With DFT (r2SCAN), we obtain for KNaTa2O6 (Fm-3m) an effective mass of electrons of 0.42 m₀. With SCAN, we obtain for AlIn2N3 (P-3m1) (-2.4% (0001) biaxial strain) a strain energy E_s of 23.13 meV atom⁻¹ and a ⟨σ_∥⟩ (tension positive) of -13.35 GPa.